According to r2SCAN, a neutral Co vacancy in CoAgCu [C2/m] (36-atom cell) has a density of states within about 0.4 eV of the Fermi level of 0.508 states/eV per atom, a spin polarisation near the Fermi level of -45.32 %, a net spin moment of the cell of 21.02 μB and a largest spin moment on one atom of 2.031 μB. At the OFR2 level, Pt16BiSb [C2/m] shows a density of states within about 0.4 eV of the Fermi level of 0.987 states/eV per atom. At the N12-SX level, the (101) face of FrCdP [P4/nmm] (8.0 Å film) shows an ionization potential of 3.55 eV. At the r2SCAN+SOC level, BaCuSn [C2/m] shows an energy of formation of -0.47 eV per atom. At the HSE06 level, Ti$_4$RuCoCu$_2$ [P4mm] shows a density of states within about 0.2 eV of the Fermi level of 0.479 states/eV per atom, a spin polarisation near the Fermi level of 2.67 % and a largest spin moment on one atom of 1.973 μB. At the PBEsol level, a Cl-for-O substitution in Ra$_2$CaPtO$_6$ [Fm$\bar{3}$m] (1 in 24) (remark: doubtful: the cell isn't fully relaxed) shows a substitution energy of 0.93 eV. According to HSE06, the (110) face of Y$_5$RhAu$_4$ [P4/mmm] (10.0 Å film) has a work function of 3.35 eV. According to SevenNet-l3i5 (machine-learned potential), a neutral Pd vacancy (site 2 of 5) in MnPd$_{12}$Sb$_3$ [P4/mmm] (32-atom cell, from the pure elements) has a defect formation energy of 0.84 eV. At the HSE06 level, the (11-20) surface of ZrTa2WC4 [R3m] (7.9 Å film) shows a density of states within about 0.2 eV of the Fermi level of 0.299 states/eV per atom. According to MS1, a neutral Sb vacancy in SrAu4Sb [F-43m] (24-atom cell, from the pure elements) (remark: doubtful: it includes the strain energy of another functional's geometry) has a defect formation energy of 0.19 eV. According to PBEsol+DMFT, Ti$_2$Cr$_2$N$_3$ [Fmmm] has a computed band gap of 0.00 eV. At the PBEsol level, a Sn-for-Se substitution in zinc-blende cadmium selenide (1 in 16) shows a net spin moment of the cell of 2.074 μB and a largest spin moment on one atom of 0.452 μB. At the MVS level, MgZrNi [P$\bar{6}$2m] shows a density of states within about 0.4 eV of the Fermi level of 0.793 states/eV per atom. According to PET-MAD-S 1.6 (machine-learned potential), TiNb2Cu [P4mm] has a bulk modulus of 133 GPa. According to r2SCAN+rVV10, a Sn-for-P substitution (next to 1 B) in Ga$_2$B$_3$P$_5$ [Imm2] (1 in 15) has a substitution energy of 2.73 eV. According to HSE06, a Sc-for-Hf substitution in HfPd$_2$Ag [P4/mmm] (1 in 8) has a substitution energy of -0.59 eV. According to MS2, neutral Ca on the Sr site in SrCaIr$_2$Si$_2$ [P4mm] (24-atom cell) has a density of states within about 0.4 eV of the Fermi level of 0.461 states/eV per atom. At the PBEsol+U level, a Nb-for-Si substitution (6-fold site) in BaSi$_4$O$_9$ [P$\bar{6}$c2] (1 in 8) shows a computed widest gap near the Fermi level of 3.540 eV and a computed gap between filled and empty levels of 0.000 eV. At the PBEsol level, dinickel boride (Ni$_2$B) [Pnma] shows an elastic Debye temperature of 545.4 K. According to HISS, the (11$\bar{2}$0) face of Au$_2$GeSb [R$\bar{3}$m] (7.9 Å film) (remark: doubtful: it includes the strain energy of another functional's geometry) has a surface energy of 0.54 J/m². According to r2SCAN, a Nb-for-Si substitution (site 1 of 2) in 4H-silicon carbide (1 in 16) has a substitution energy of 3.38 eV. According to r2SCAN, Nb substituting for W (site 1 of 2) in W3O8 [P2/c] (1 in 12) has a substitution energy of -2.55 eV. According to r2SCAN+rVV10, Tl$_2$HfSe$_3$ [P2$_1$/m] has a mean spacing of the layers of 10.53 Å. According to PET-MAD-S 1.6 (machine-learned potential), an Ag-for-Mg substitution in Mg$_2$Ni$_3$As [P6$_3$/mmc] (1 in 12) has a substitution energy of 0.91 eV. According to r2SCAN, a film, in (11$\bar{2}$0) orientation, of LaAuAs (about 9 Å thick (on the ordered crystal's own axes), with Cu for the outermost Au) has a density of states within about 0.2 eV of the Fermi level of 0.761 states/eV per atom. According to SG4, a neutral Zr vacancy (site 2 of 3) in Zr5S8 [R-3m] (26-atom cell, Zr-rich) (remark: doubtful: it includes the strain energy of another functional's geometry) has a defect formation energy of 2.98 eV. According to r2SCAN+SOC, a neutral Si vacancy in PtNi$_3$GeSi$_3$ [R3] (32-atom cell, from the pure elements) (remark: doubtful: it includes the strain energy of another functional's geometry) has a defect formation energy of -1.38 eV. According to PET-OMAD-S (machine-learned potential), the (10$\bar{1}$0) face of Pt$_2$Ga$_2$Al [P$\bar{3}$m1] (11.0 Å film) has a surface energy of 1.58 J/m². According to LDA, Cu2As2ClF9 [P1] (middle pair) (remark: not the ground state) has a net spin moment of the cell of 0.000 μB and a largest spin moment on one atom of 0.000 μB. According to LAK, a neutral Ir vacancy in SrMg8Ir4 [I4/mmm] (52-atom cell) (remark: doubtful: the cell's symmetry or starting geometry may have kept it from a lower structure) has a density of states within about 0.4 eV of the Fermi level of 0.616 states/eV per atom. At the PBEsol level, beta-zinc pyrovanadate shows a median energy of the optical transitions of 5.121 eV. At the EAM (force field) level, TaWMo$_4$ [Cmmm] shows a volume of 16.0 Å³ per atom.